First-principles data

crystal & space group & case & functional & work function [eV] \\
\hline
WMo & - & (001) film, about 13 Å thick ({110} on the underlying cubic axes), with Re for the outermost Mo & DFT-r2SCAN & 4.94 \\
AgAl3 & C2/m & (010) surface, 5.9 Å film & PW91 & 4.31 \\
ZrNi & - & (001)-oriented film, thickness: approx. 8 Å & DFT-r2SCAN & 3.92 \\
NiAs-type CrSb(11-20) & - & 6.0 Å thin film & DFT-PBE & 4.47 \\